Simulation summary

| Formula | System | Method | N–Ru–N angle [deg] |
|---|---|---|---|
| gaseous Ru(CO)3(tBu-dad) | name: tricarbonyl(1,4-di-tert-butyl-1,4-diazabutadiene)ruthenium | ωB97X-D3(BJ) | 79 |